With LDA (VWN), we obtain for In (space group Im-3m) a density of states N(E) averaged over approximately EF ± 0.2 eV of 0.471 states/eV per atom and an average electron speed at the Fermi level of 14.40 10⁵ m/s.
Calculations on C15 HfCo2 (space group Fd-3m, no. 227) with GGA-PBE (remark: doubtful: the average over energy may be far from the value at the Fermi level itself, and can even change the other way) yield a density of states N(E) averaged over approximately EF ± 0.2 eV of 1.278 states/eV per atom and a spin polarization ratio near the Fermi energy of -43.18 %.